Computed values

At the rev-vdW-DF2//r²SCAN+rVV10 level, the reaction HfCp(OMe)3 → C8H13HfO3* + H* (by C-H scission; HfCp(OMe)3 = (cyclopentadienyl)trimethoxohafnium) at a full inhibitor layer of aniline (bound by aniline → C6H6N* + ½ H2; 2.0 per nm²), less one molecule per cell, on clean (110) surface of tungsten (1.48 nm² supercell) (remark: not checked against measurements) shows a transition-state energy (relative to the separated reactants) of -1.94 eV, an activation barrier (from the adsorbed state) of 0.60 eV, a shift of the transition-state energy by the inhibitor (inhibited less uninhibited surface, each at its best site) of 0.73 eV and a reaction energy (from the separated reactants to the adsorbed products) of -2.98 eV.
At the DFT-HSE06 level, La on Hf's site next to a vacancy of O in monoclinic HfO2 in P21/c (charge -2, spin 1/2, on the O site with 3 Hf at a mean 2.08 Å, about C1 symmetry, nucleus: O with 4 Hf at 2.14 to 2.23 Å, 2.2 Å from the atom with the most spin) shows an isotropic ¹⁷O hyperfine coupling a of -1.55 MHz, an axial ¹⁷O hyperfine coupling b (A∥ = a + 2b) of -4.32 MHz, a quadrupole coupling eQVzz/h of ¹⁷O of 0.28 MHz, a field-gradient asymmetry η of 0.54, a net spin on the atom (in its Voronoi cell) of 0.057 electrons and a net p spin on the atom (in its PAW sphere) of 0.011 electrons.
According to transition-state theory on optB88-vdW//r²SCAN+rVV10, butanal adsorbed on methylated amorphous SiO2 (a model of SiOCH), with 2.8 Si-CH3 and 1.4 OH per nm² (1.45 nm² cell) (remark: not checked against measurements; one patch of a glass that a learned potential made; the slab may have a lower form) has a Arrhenius activation energy of molecular desorption (250 °C) of 0.89 eV, a log10 of the rate constant of molecular desorption in s⁻¹ (150 °C) of 6.7, a log10 of the rate constant of molecular desorption in s⁻¹ (250 °C) of 8.8, a log10 of the rate constant of molecular desorption in s⁻¹ (350 °C) of 10.1 and a log10 of the rate constant of molecular desorption in s⁻¹ (450 °C) of 11.1.
At the PBE0-D3(BJ)//ωB97X-D3(BJ) level, the gas-phase dissociative ionization e⁻ + MoO2(acac)2 → MoO2(acac)⁺ + acac + 2 e⁻ (acac: acetylacetonato) (remark: not checked against measurements) shows a thermochemical threshold energy at 0 K of 10.17 eV.
At the r²SCAN+rVV10 level, a supported Rh_3 cluster on bare NiAl(110) (lowest-energy structure found, unreacted with the surface) (remark: this method missed its lab check) shows a binding energy per atom against isolated adatoms (positive if bound) of 0.31 eV, an energy to detach one atom as an isolated adatom of 0.59 eV, an energy per atom relative to the bulk metal of 0.87 eV and a binding energy per atom against free atoms (positive if bound) of 4.91 eV.
At the r²SCAN+rVV10 level, B2H6 adsorbed on a-Si2N2O (NH2: 1.7 nm⁻², OH: 3.4 nm⁻², NH: 3.4 nm⁻²) (1.18 nm² supercell) (remark: one patch of a glass that a learned potential made; the slab has a lower form) shows a change in the cell's dipole moment on adsorption (positive if its positive end points outward) of -0.04 e Å, a zero-point correction to the adsorption energy of 0.04 eV and a harmonic entropy of adsorption (250 °C, 1 bar) of -123 J/(mol K).
At the r²SCAN+rVV10 level, a free-standing (100) slab of tetragonal (P42/nmc) ZrO2 with 6 cation layers (indexing cell: 3.6 × 3.6 × 5.2 Å, adsorbates: none) (remark: not checked against measurements; the film left that phase as it relaxed, and what it became depends on the search) shows a mean bond length in cation layer 1 (counted from the surface, mean of both faces) of 2.114 Å, a mean bond length in cation layer 2 (counted from the surface, mean of both faces) of 2.140 Å and a mean bond length in cation layer 3 (counted from the surface, mean of both faces) of 2.126 Å.
According to HSE06 on r²SCAN geometries, an H atom (neighbours Zn at 1.78 Å (which has 4 O), In at 2.18 Å (4 O); nearest O at 2.37 and 2.42 Å) with the most spin in its sphere at an O vacancy holding two H (charge +1; as two H on metals; the missing O was bonded to 3 In and 1 Zn; nearest metals In at 2.0 Å, Zn at 2.1 Å, In at 2.3 Å, In at 2.5 Å and Zn at 3.6 Å) in amorphous In-Ga-Zn oxide (In:Ga:Zn = 2:1:2) (remark: a learned potential made the glass; the structure isn't a minimum in HSE06; this form is never the stable one in HSE06) has a net s spin on the atom (in its PAW sphere) of 0.231 electrons.
At the scalar-relativistic r²SCAN level, an isolated pair of neutral B and Sc atoms (lowest electronic state found, head-on collision, by centre-of-mass energy) (remark: not checked against measurements) shows a distance of closest approach (at 1000 eV) of 0.3044 Å and a distance of closest approach (at 3000 eV) of 0.1793 Å.
According to LAK on r²SCAN geometries, an O atom (bonded to 4 In at 2.13 to 2.34 Å) in amorphous oxide with a metal composition of In:Ga:Zn = 2:2:1 (non-defective cell, melt-quench realization 7) (remark: such values missed their lab check; a learned potential made the glass) has a quadrupole coupling C_Q of ¹⁷O of -2.51 MHz.
According to PBE0-D3(BJ)//ωB97X-D3(BJ), gaseous Ta(O)H⁻ (doublet, anion of: hydridooxotantalum) has an electronic energy of the quartet relative to the doublet of 0.24 eV.
According to DFT-r2SCAN, an O atom (bonded to 2 In and 2 Zn; 3.65 Å from the defect) at an O vacancy (charge +2; the missing O was bonded to 3 In and 1 Zn; nearest metals In at 2.4 Å, In at 2.5 Å, In at 2.6 Å, Zn at 2.8 Å and In at 3.5 Å) in amorphous oxide with a metal composition of In:Ga:Zn = 3:1:2 (remark: such values missed their lab check; a learned potential made the glass) has a quadrupole coupling C_Q of ¹⁷O of -2.35 MHz and a field-gradient asymmetry η of 0.81.
At the PBE0-D3(BJ)/SMD//B3LYP-D4 level, F⁻-induced B–N bond scission in the SiBN model cluster B(OH)2-NHSiH3 in water (with 3 extra explicit water molecules and 1 M etchant, via an associative route) (remark: this method missed its lab check; the change with temperature is unreliable) shows a log10 of the Eyring rate per bond in s⁻¹ (80 °C, 1 mol/L of etchant) of 1.2.
According to r²SCAN+rVV10, ferroelectric orthorhombic (Pca2_1) ZrO2(111) sandwiched between short-circuited Si-terminated NiSi2(111) electrodes (6 cation planes thick, fluorite-type NiSi2 strained to fit the film, abrupt single-domain model, polarization counted from cubic fluorite, planes counted from the interface that the polarization points away from) (remark: not checked against measurements; the electrode is strained by up to 5.6%) has an out-of-plane polar cation-anion offset in cation plane 1 of 0.16 Å, an out-of-plane polar cation-anion offset in cation plane 2 of 0.20 Å, an out-of-plane polar cation-anion offset in cation plane 3 of 0.19 Å, an out-of-plane polar cation-anion offset in cation plane 4 of 0.19 Å, an out-of-plane polar cation-anion offset in cation plane 5 of 0.19 Å and an out-of-plane polar cation-anion offset in cation plane 6 of 0.23 Å.
According to DFT-r2SCAN, a Ga atom (bonded to 5 O; 3.40 Å from the defect) at interstitial H (charge -1; as a hydroxyl; nearest metals Ga at 2.4 Å, Zn at 2.5 Å, Zn at 2.5 Å, Zn at 2.9 Å and Ga at 3.1 Å) in amorphous InGaZnO4 of low density (5.53 g/cm³) (remark: not checked against measurements; a learned potential made the glass; it may ionize in a larger cell; metals trap two of the electrons, and in HSE06 such forms are almost never as stable as charge +1; includes a lasting rearrangement of the glass; without the cell's charged background, about 0.2 eV higher per unit of positive charge; with the core hole its sign may differ) has an initial-state Ga 1s binding-energy shift (relative to its element's mean in the defect-free film) of -0.25 eV and an initial-state Ga 1s binding-energy shift (relative to the same atom without the defect) of -0.03 eV.
According to r²SCAN+rVV10, bis(2,4-dimethylpentadienyl)ruthenium adsorbed on a full inhibitor layer of aniline (bound by aniline → C6H6N* + ½ H2; 1.9 per nm²) on clean (0001) surface of ruthenium (1.57 nm² supercell) (remark: not checked against measurements) has a molecular adsorption energy (negative if bound) of -1.11 eV.
According to r²SCAN+rVV10, the band of the antisymmetric N-H stretch of NH2 bonded to Si (3 modes per cell) at the reacting site before the step N-H* + SiMe3(NMe2) → N-SiMe3* + HNMe2 on Si(100)-(2×1), with one NH2 and one H on each dimer, and every NH2 on the same side of the row (1.2 nm² cell) has a mean length of the stretching bonds of 1.013 Å and a Cartesian force constant between the bond's two atoms (along the bond) of 41.3 eV/Å².
At the B2GP-PLYP-D3(BJ)//ωB97X-D3(BJ) level, gaseous Zr(NMe2)4 (name: tetrakis(dimethylamido)zirconium (TDMAZ)) (remark: not checked against measurements; the ion is at best metastable) shows an adiabatic electron affinity of -0.56 eV and an anion vertical detachment energy of 0.06 eV.
At the r²SCAN-D4//ωB97X-D3(BJ) level, the dissociation of an isolated SiHCl2Br molecule into SiCl2Br and H⁻ upon capture of a free electron (remark: not checked against measurements) shows a thermochemical threshold energy at 0 K of 2.94 eV.
At the a mean-field microkinetic model on RPBE//rev-vdW-DF2 (worse than guessing on published processes) level, thermal atomic layer deposition of TiAl on the Al-terminated (110) surface of γ-TiAl with a TiCl4/Al(CH3)3/H2 pulse sequence (doses: 10 Pa for 2 s then 100 Pa for 10 s then 100 Pa for 10 s, with 5 s purges) (remark: this model missed its lab check; saturation is unsure, as dense layers rebuild the surface; etching, with solid C favoured; that may be false, as this functional puts deposition too far uphill; the amount may depend on the film's assumed reach; the co-reactant alone keeps depositing its own metal; etching may be this functional's error) shows a net Al growth per cycle (300 °C) of -7.5 atoms/nm², a net Ti growth per cycle (300 °C) of -7.5 atoms/nm², a net Al growth per cycle (400 °C) of -7.5 atoms/nm² and a net Ti growth per cycle (400 °C) of -7.5 atoms/nm².
At the ωB97M-V//ωB97X-D3(BJ) level, the gas-phase dissociation Zn(allyl)Me⁺ → ZnMe + allyl⁺ (remark: not checked against measurements) shows a dissociation energy at 0 K of 2.63 eV.
According to DFT-r2SCAN, an O atom (bonded to 1 In, 1 Ga and 1 Zn; 3.27 Å from the defect) at an O vacancy holding two H (charge +2; as one H on metal and a hydroxyl; the missing O was bonded to 1 In, 1 Ga and 1 Zn; nearest metals Ga at 2.1 Å, Zn at 2.5 Å, In at 2.7 Å, Zn at 3.3 Å and Ga at 3.5 Å) in amorphous In-Ga-Zn oxide (In:Ga:Zn = 1:3:6) (remark: not checked against measurements; a learned potential made the glass; without the cell's charged background, about 0.2 eV higher per unit of positive charge; with the core hole its sign may differ) has an initial-state O 1s binding-energy shift (relative to its element's mean in the defect-free film) of -0.30 eV and an initial-state O 1s binding-energy shift (relative to the same atom without the defect) of -0.05 eV.
At the rev-vdW-DF2 level, the dissociation of adsorbed HCO into adsorbed CH and O on the Al/Ir-terminated IrAl(110) surface (remark: this method missed its lab check) shows an activation barrier from the adsorbed reactant of 1.07 eV.
At the r²SCAN+SOC + Boltzmann transport with a constant mean free path level, antiperovskite AuCa3N (structure optimized with r2SCAN) (remark: not checked against measurements) shows a transverse orbital magnetoresistance Δρ/ρ (averaged over three axes, with field times mean free path at 100 T nm) of 0.61 %, a transverse orbital magnetoresistance Δρ/ρ (averaged over three axes, with field times mean free path at 1000 T nm) of 29 %, a longitudinal orbital magnetoresistance Δρ/ρ (averaged over three axes, with field times mean free path at 100 T nm) of 0.046 % and a longitudinal orbital magnetoresistance Δρ/ρ (averaged over three axes, with field times mean free path at 1000 T nm) of 1.7 %.
At the transition-state theory on r²SCAN+rVV10 level, the reaction NH2* + EtOH → OEt* + NH3 (EtOH = ethanol) on amorphous Si3N4 with 4.3 NH2 and 4.3 NH per nm² (1.16 nm² cell, gas at 10 Pa) (remark: this method missed its lab check on sticking probabilities; its edge-sharing tetrahedra may be unusually reactive; one patch of a glass that a learned potential made; the slab has a lower form; with estimated vibrations) shows a log10 of the prefactor of the reaction from the adsorbed state in s⁻¹ (250 °C) of 10.8 and a log10 of the rate constant of the reaction from the adsorbed state in s⁻¹ (250 °C) of -4.1.
At the r²SCAN on r²SCAN+rVV10 geometries level, a C atom (in CH3O3S; bonded to 3 H and S) of the adsorbed product of the step OH* + MeSO3H → O3SMe* + H2O on hydroxyl-terminated bixbyite In2O3(111) with 3.4 bridging OH groups per square nanometer (surface coverage 0.56 nm⁻²) (remark: the product may have lower forms) shows a Bader charge of C (ground state) of -0.14 e, a Bader charge of C (with the core hole, counting its charge) of -1.16 e and an adsorbate's gain of Bader electrons with the core hole (which overstates the charge transfer) of 0.15.
According to HISS, the vacancy (VGe) in diamond-cubic germanium (total spin moment of 1 μB in the -1 charge state and 2 μB in the -2 charge state, with a metastable structure in the -1 charge state) (remark: the spin is unsure; such values missed their lab check) has a relaxation energy (charge -1, from the geometry of charge -2) of 0.11 eV, a Huang Rhys factor (charge -1, from the geometry of charge -2) of 10, an effective phonon energy (charge -1, along the -1/-2 configuration coordinate) of 11 meV, a relaxation energy (charge -2, from the geometry of charge -1) of 0.12 eV, a Huang Rhys factor (charge -2, from the geometry of charge -1) of 11 and an effective phonon energy (charge -2, along the -1/-2 configuration coordinate) of 12 meV.
According to ωB97M-V/SMD//B3LYP-D4 with no outer waters, the aqueous equilibrium [B(OH)4]⁻ + C3H4O4 ⇌ [B(C3H2O4)(OH)2]⁻ + 2 H2O (ligand, in any protonation state: malonate) (remark: not checked against measurements, and ωB97M-V/SMD's mean absolute error on binding constants is 8.1 log units) has a log10 of the equilibrium constant at 25 °C of 11.7 and a standard Gibbs energy of reaction at 25 °C of -66.8 kJ/mol.
At the LC-ωPBE-D3(BJ)/SMD//B3LYP-D4 level, the aqueous cleavage of the B-F bond of [B(OH)F2-F]⁻ by OH⁻ (3 further explicit waters, etchant at 1 mol/L, dissociative path) (remark: this method missed its lab check; the change with temperature is unreliable; continuum solvation is poor at so high a charge) shows a log10 of the Eyring rate per bond in s⁻¹ (80 °C, 1 mol/L of etchant) of -2.4.
According to PBE0-D3(BJ)/SMD//B3LYP-D4, the rupture of the Si–N linkage of Si(NH2)3–NHSiH3 (a molecular model of silicon nitride) by HF and H3O⁺ acting together in water (3 additional explicit water molecules, 1 M preassociated etchant, associative pathway) (remark: this method missed its lab check) has a Gibbs energy of the reactant complex relative to the separated reactants (25 °C) of -44.4 kJ/mol, a Gibbs energy of the first transition state relative to the separated reactants (Si-F forms, 25 °C) of -22.6 kJ/mol, a Gibbs energy of the first intermediate relative to the separated reactants (adduct, 25 °C) of -110.2 kJ/mol, a Gibbs energy of the second transition state relative to the separated reactants (Si-O forms, 25 °C) of -73.4 kJ/mol, a Gibbs energy of the second intermediate relative to the separated reactants (adduct, 25 °C) of -83.9 kJ/mol and a Gibbs energy of the third transition state relative to the separated reactants (2 H transfers, 25 °C) of -82.4 kJ/mol.
At the RPBE//r²SCAN+rVV10 level, the reaction NH3(g) → N(surface) + 3/2 H2(g) on RuAl(110) surface carrying 1.0 adsorbed nitrogen atoms per nm², with no adsorbates beforehand (1.00 nm² surface cell) (remark: r2SCAN+rVV10 missed its lab check; r2SCAN+rVV10's magnetism here may be an artefact) shows a mean reaction energy (from zero up to this coverage) of 0.39 eV.
At the RPBE//rev-vdW-DF2 level, cyclo[CCHCHCHCH]* → CHCHCHCCH* on the Hf/N-terminated (100) surface of HfN (remark: the program warned about an electronic state) shows an activation barrier from the adsorbed reactant of 2.01 eV.